Calculated properties

| crystal | system | functional | remark | isotropic ¹¹⁹Sn hyperfine coupling a [MHz] | axial ¹¹⁹Sn hyperfine coupling b (A∥ = a + 2b) [MHz] |
|---|---|---|---|---|---|
| tetragonal rutile SnO2 | Sn vacancy, charge -3, spin 1/2, about C1 symmetry, nucleus: Sn with 6 O at 2.01 to 2.08 Å, 2.06 Å from the atom with the most spin | HSE06 hybrid DFT | the isotropic part lacks core polarization | 242 | 5.32 |